First-principles data

With r2SCAN shifted to the HSE06 gap, we obtain for MgSnP14 (Pnma, no. 62) an a-axis refractive index at 589 nm of 3.11, a b-axis refractive index at 589 nm of 3.63 and a refractive index for 589 nm light polarised parallel to the c-axis of 3.31.
With r2SCAN+U shifted to the HSE06 gap, we obtain for CrSnF5 (Immm, no. 71) an a-axis refractive index at 589 nm of 1.71, a b-axis refractive index at 589 nm of 1.72 and a refractive index for 589 nm light polarised parallel to the c-axis of 1.82.
With r2SCAN shifted to the HSE06 gap, we obtain for TlAcW2O8 (C2/c, no. 15) an index of refraction at 589 nm for light polarized perpendicular to the ab-plane of 2.15, an a-axis refractive index at 589 nm of 2.18 and a b-axis refractive index at 589 nm of 2.21.
With r2SCAN shifted to the HSE06 gap, we obtain for BaAgF6 (P-1, no. 2) a n(589 nm) at 44° from c of 1.98, a refractive index at 589 nm in a direction 16° from the a axis of 2.03 and a n(589 nm) at 47° from c of 2.32.
Calculations on LaCuSnSeS2 (Cmcm, no. 63) with r2SCAN shifted to the HSE06 gap yield an a-axis refractive index at 589 nm of 3.70, a b-axis refractive index at 589 nm of 3.54 and a refractive index for 589 nm light polarised parallel to the c-axis of 3.13.
Calculations on HgZnNi2F8 (Cmmm, no. 65) with r2SCAN+U shifted to the HSE06 gap yield an a-axis refractive index at 589 nm of 1.60, a b-axis refractive index at 589 nm of 1.60 and a refractive index for 589 nm light polarised parallel to the c-axis of 1.63.
With r2SCAN shifted to the HSE06 gap, we obtain for strontium hexafluorogermanate (SrGeF6) (R-3m, no. 166) an ordinary refractive index at 589 nm of 1.47 and a refractive index for 589 nm light polarised parallel to the c-axis of 1.49.
Calculations on Sr2PbCdCl8 (P2/m, no. 10) with r2SCAN shifted to the HSE06 gap with spin–orbit coupling yield a n(589 nm) at 45° from c of 1.80, a refractive index at 589 nm in a direction 45° from the a axis of 1.84 and a b-axis refractive index at 589 nm of 1.88.
Calculations on CH2ClI (Pna21, no. 33) with r2SCAN+rVV10 shifted to the HSE06 gap yield an a-axis refractive index at 589 nm of 1.82, a b-axis refractive index at 589 nm of 1.78 and a refractive index for 589 nm light polarised parallel to the c-axis of 2.00.
With r2SCAN+U shifted to the HSE06 gap, we obtain for Pb3FeF9·H2O (P-1, no. 2) a n(589 nm) at 6° from c of 1.77, a refractive index at 589 nm in a direction 13° from the a axis of 1.78 and a n(589 nm) at 14° from the b axis of 1.79.
Calculations on C6N3S2F8 (P-1, no. 2) with r2SCAN+rVV10 shifted to the HSE06 gap yield a n(589 nm) at 39° from the b axis of 0.00, a n(589 nm) at 17° from c of 1.86 and a refractive index at 589 nm in a direction 24° from the a axis of 2.05.
With r2SCAN+U shifted to the HSE06 gap, we obtain for CrVO3 (P1) a refractive index at 589 nm in a direction 9° from the a axis of 2.40, a n(589 nm, E nearly ⊥ ac) of 2.44 and a n(589 nm) at 4° from c of 2.49.
Calculations on U3O7S (Pm, no. 6) with r2SCAN+U shifted to the HSE06 gap yield a b-axis refractive index at 589 nm of 2.48, an index of refraction at 589 nm approximately perpendicular to the bc-plane of 2.59 and a n(589 nm) at 9° from c of 3.40.
Calculations on Tl2Ag2HfTe4 (C2/m, no. 12) with r2SCAN+rVV10 shifted to the HSE06 gap yield a n(589 nm) at 20° from c of 4.04, a b-axis refractive index at 589 nm of 4.64 and a refractive index at 589 nm in a direction 42° from the a axis of 4.79.
Calculations on KNaPuBr6 (P-31c, no. 163) with r2SCAN+rVV10 shifted to the HSE06 gap yield an ordinary refractive index at 589 nm of 1.91 and a refractive index for 589 nm light polarised parallel to the c-axis of 1.88.
Calculations on CoPtF6 (R-3) with r2SCAN+U shifted to the HSE06 gap yield an ordinary refractive index at 589 nm of 1.85 and a refractive index for 589 nm light polarised parallel to the c-axis of 1.89.
Calculations on 2H-tin(IV) sulfide (P-3m1, no. 164) with r2SCAN+rVV10 shifted to the HSE06 gap yield an ordinary refractive index at 589 nm of 2.87 and a refractive index for 589 nm light polarised parallel to the c-axis of 2.77. As measured, it has a refractive index of 2.85 (in the basal plane) and a refractive index of 2.16 (along c).
Calculations on NiGaO3 (P-1, no. 2) with r2SCAN+U shifted to the HSE06 gap yield a n(589 nm) at 60° from the b axis of 2.42, a n(589 nm) at 12° from c of 3.04 and a refractive index at 589 nm in a direction 31° from the a axis of 3.12.
Calculations on Y4Se5S (C2/m) with r2SCAN+rVV10 shifted to the HSE06 gap yield a refractive index at 589 nm nearly normal to the ab plane of 2.67, a b-axis refractive index at 589 nm of 2.75 and a refractive index at 589 nm in a direction 3° from the a axis of 2.81.
Calculations on C4H6N6O6 (P-1, no. 2) with r2SCAN+rVV10 shifted to the HSE06 gap yield a refractive index at 589 nm in a direction 52° from the a axis of 1.47, a n(589 nm) at 39° from c of 2.12 and a n(589 nm) at 6° from the b axis of 2.26.
Calculations on Ti2NiRuSb2 (I-42d) with r2SCAN shifted to the HSE06 gap yield an ordinary refractive index at 589 nm of 5.66 and a refractive index for 589 nm light polarised parallel to the c-axis of 5.83.
With r2SCAN shifted to the HSE06 gap with spin–orbit coupling, we obtain for CaPb(CO3)2 (R-3, no. 148) an ordinary refractive index at 589 nm of 1.90 and a refractive index for 589 nm light polarised parallel to the c-axis of 1.70.
With r2SCAN+rVV10 shifted to the HSE06 gap, we obtain for Li2PuBr6 (P-31m) an ordinary refractive index at 589 nm of 2.13 and a refractive index for 589 nm light polarised parallel to the c-axis of 2.01.
With r2SCAN shifted to the HSE06 gap, we obtain for Sc(SO4)Cl (P4/nmm, no. 129) an ordinary refractive index at 589 nm of 1.71 and a refractive index for 589 nm light polarised parallel to the c-axis of 1.81.